RPBE gives Co diffusion along the Σ5 (310)[001] symmetric tilt grain boundary in fcc Cu (remark: the same calculation in r2SCAN missed its lab check) an energy of substitutional Co relative to the lowest-energy Co configuration there of 0.00 eV, an E(Co_Cu + V_Cu pair) − E(most stable Co state there) of 0.58 eV and an energy of the Co interstitial/interstitialcy relative to the lowest-energy Co configuration there of 0.28 eV.